First-principles data

A neutral N interstitial in RhIr3O8 (P2/m) (24-atom cell) was studied in PBE, where its DOS within ~0.4 eV of E$_F$ equals 0.462 states/eV per atom.
Hg3 Li1 (No. 194) (+1.2% biaxial strain in the (0001) plane) was studied in PBEsol, where its DOS within ~0.4 eV of E$_F$ equals 0.290 states/eV per atom.